DFT results

We ran TASK on Cs3H2F (P-3m1) and found that its CBM effective mass is 0.71 m0.